| Crystal | Symmetry | Method | Volume [Å³/atom] |
|---|---|---|---|
| AlRuVO5 | P2/c | r²SCAN+U | 9.5 |
| CuV2S4 | Fd-3m | DFT (PBEsol) | 16.1 |